{"compound": "K2H2Te", "space_group": "C2/c", "method": "DFT-PBEsol", "remark": "without LO-TO splitting", "maximum zone-center phonon frequency (no LO-TO splitting) [cm-1]": 4025}
{"compound": "TbInS2", "space_group": "R-3m", "method": "DFT-HSE06", "magnetic moment [μB per atom]": 1.5}
{"compound": "UNi2Al3", "space_group": "P6/mmm", "method": "DFT-PBEsol", "remark": "not the ground state; without LO-TO splitting", "maximum zone-center phonon frequency (no LO-TO splitting) [cm-1]": 534}
{"compound": "HgSb2SeSCl2", "space_group": "Cm", "method": "DFT-PBEsol", "remark": "doubtful", "strong-absorption onset (α = 10 μm⁻¹) [eV]": 1.470}